{"compound": "Sr3Ca3HfO8", "space_group": "C2/m, No. 12", "method": "DFT (PBEsol)", "atomic volume [A^3/atom]": 15.7}
{"compound": "Mg3RuAu2", "space_group": "P4/mmm", "method": "LAK", "remark": "doubtful: it includes the strain energy of another functional's geometry", "enthalpy of formation [eV per atom]": -0.32}